DFT results

[LDA] monoclinic HfO2, space group P21/c, with La on 12.5% and Mo on 6.25% of cation sites, fully relaxed, single Hf26La4Mo2O64 SQS (remark: not checked against measurements; the monoclinic phase is strongly distorted): energy difference from the polar Pca2_1 phase, E − E(Pca2_1) = -13.6 meV per formula unit
[HSE06 ΔSCF on r2SCAN+rVV10 geometries] clean Si(100)-p(2×2) with buckled dimers, surface Si atom (bonded to 3 Si, and to Cl of the adsorbate; 0.3 Å below the adsorbate-free surface's top heavy atom) beside the adsorbed product of the step HfCl4 → HfCl3* + Cl*, adsorbate coverage of 0.85 per nm² (remark: its lab check passed, but had no case like this; the product may have lower forms): E_B(Si 2p3/2) (adsorbate-free surface E_vac = 0, calibrated to one experimental line) = 105.29 eV, Si 2p3/2 relative binding energy (substrate line set to zero) = 1.00 eV